Simulation summary

crystal; space group; system; experiment; method; remark; result
Ba3Al3N5; P-1; -; -; r²SCAN; -; "depth of the self-trapped hole's level 1.01 eV; hole self-trapping energy 0.30 eV"
In3Se4(0001); R-3m; -; -; RPBE; -; adsorption energy of H by RPBE 0.96 eV
KDy3S4; P63/mmc; -; -; r²SCAN; -; "shear modulus 36 GPa; Young's modulus 92 GPa"
double perovskite Ca2MgTeO6; -; -; -; HSE06; -; theoretical least direct gap 5.42 eV
Nb16H; P-4m2; spin-restricted; -; r²SCAN; -; "density 8.47 g/cm³; cohesive energy 6.22 eV/atom; states at Fermi level 1.264 per eV per atom"
BiTeSe4; P2/m; -; -; optB86b-vdW; -; theoretical band gap 0.00 eV
Zr2SnSi3; C2221; -; -; r²SCAN; -; net magnetic moment 0.00 μB/atom
CuMg2V2O8; P21/c; -; -; r2SCAN+U; -; "shear modulus 61 GPa; Young's modulus 156 GPa"
tetragonal diiron boride; -; -; -; RPBE; on (112); "double layer's capacitance in RPBE 19.9 μF/cm²; potential of zero charge in RPBE -0.80 V"
FeSe (iron selenide); I4/mmm; -; FeSe (phase not stated): formation enthalpy = -16 kcal/mol (crystalline); r2SCAN+rVV10; -; formation energy -0.34 eV/atom
perovskite strontium cerate; -; spin-restricted; -; r²SCAN; -; theoretical least direct gap 2.58 eV
HfZrCoAs(10-1); P21/m; -; -; r²SCAN; -; work function 3.20 eV
geikielite (magnesium titanate); -; spin-restricted; MgTiO3 (R-3): density = 3.91 g/cm³ (single crystal, synthetic crystals, specific gravity); r2SCAN+rVV10; -; "density 3.93 g/cm³; cohesive energy 6.35 eV/atom"
Cu2CdSnTe2S2; C2; neutral S vacancy (V(S)); -; r2SCAN+rVV10; -; change of the net moment by a vacancy 0.00 μB
Bi15Mg32TaO72; P3; -; -; HSE06; -; theoretical band gap 2.93 eV
LiCaBi; Pnma; -; -; r²SCAN; -; formation energy -0.97 eV/atom
Pb5Hf3Ti2O15; Cm; -; -; r²SCAN; -; "density 9.25 g/cm³; energy above competing phases 23 meV/atom; cohesive energy 6.07 eV/atom"
NaBa4Al2B8O18Cl3; P42nm; -; -; DD-r2SCANH with spin-orbit coupling; -; excess of the least direct gap over the band gap by DD-r2SCANH 0.00 eV
Sb3AsS6; Pmc21; -; -; r2SCAN+D4; -; volume 24.2 Å³/atom
magnesite (magnesium carbonate); R-3c; (10-14) facet; -; r2SCAN+rVV10; -; "semilocal electron affinity 1.78 eV; semilocal ionisation energy 7.58 eV"
NbWS4; Pmmn; -; -; r2SCAN+D4; -; volume 19.0 Å³/atom
Cu9Se8; R3m; -; -; r2SCAN+rVV10; with most of the surface rearranged; "elongation of the equilibrium shape 1.03; flatness of the equilibrium shape 1.39; share of the equilibrium shape on its main form of face 37 %; mean surface energy of the equilibrium shape 0.43 J/m²; formation energy of a 5 nm particle -0.090 eV per atom"
Sr2F5(02-21); R-3m; -; -; r2SCAN+rVV10; may be polar; surface energy 0.52 J/m2
Sc2PTe; R-3m; -; -; r2SCAN+rVV10; -; formation energy -1.60 eV/atom
RaSr(O2)2; C2/m; -; -; r2SCAN+rVV10; -; net magnetic moment 0.00 μB/atom
β-Ga2O3; C2/m; Fe on Ga's site; -; the study of a defect in HSE06 (with r2SCAN's lattice and size correction); -; "defect's donor level by HSE06, below the conduction-band bottom 3.72 eV; defect's acceptor level by HSE06, above the valence-band top 3.66 eV; defect's deepest level by HSE06, from the nearer band edge 0.55 eV"
Sm(IO3)3; P21/c; -; -; r²SCAN; -; bulk modulus 33 GPa
Hg4ZnTeS4; I-4m2; -; -; r2SCAN+rVV10; -; share of the equilibrium shape on {001} 29.5 %
wolframite-type manganese tungstate; -; element: O, face: (0 0 1); -; r2SCAN+U; -; energy of a vacancy of O in a face 4.55 eV
Ruddlesden–Popper K2SrTa2O7; -; -; -; r²SCAN; -; "shear modulus 61 GPa; Young's modulus 155 GPa"
Rh5Pt2; C2/m; (001) surface; -; r²SCAN; -; work function 4.70 eV
AgMg2InSe4; Cm; Fe interstitial (Fe(i)); -; r2SCAN+rVV10, against HSE06's band edges; -; "defect's donor level, below the conduction-band bottom 0.04 eV; defect's deepest level, from the nearer band edge 0.57 eV"